[r2SCAN] ordered Zr1.5Ti0.5Pd [Amm2]: average distance from Ti to its 14 nearest neighbors = 3.113 Å